We ran ωB97M-V/SMD//B3LYP-D4 on the breaking by HF$_2$⁻ in the presence of NH$_4$⁺, in water, of the Si-Si bond of an edge SiF$_2$-Si on a ten-atom silicon cage capped with H (a (100)-face cluster model of silicon) (3 additional explicit water molecules, 1 M preassociated etchant, associative pathway) (remark: this method missed its lab check; no saddle was found, so a constrained structure stands in for it) and found that its electronic energy of TS2 (Si–Si bond cleavage) relative to separated reactants is -17.9 kJ/mol.
We ran ωB97M-V/SMD//B3LYP-D4 on the wet-chemical oxidation by H$_2$O$_2$ of the Si-C bond of SiF$_3$-CH$_2$SiH$_3$, a molecular cluster representing SiC or SiCO, in water (reactants plus 3 explicit H2O, etchant conc. 1 M, multistep oxidative route) (remark: this method missed its lab check; probably too high, as this functional overestimates saddles with a long O-O bond) and found that its electronic energy of the second transition state relative to the separated reactants (Si-O forms, C-O forms, Si-C breaks, O-O breaks and H transfer) is 76.4 kJ/mol.